N6Nb2TaV3 in Amm2, No. 38 by r2SCAN+rVV10 (remark: doubtful: it includes the strain energy of another functional's geometry) -> mixing energy relative to TaNb5N6 and TaV5N6 in the P-62m structure 28.74 meV atom⁻¹